We ran EAM (force field) on the (010) surface of Ag2Al (space group Cm) (7.3 Å film) and found that its surface energy σ is 1.11 J/m2.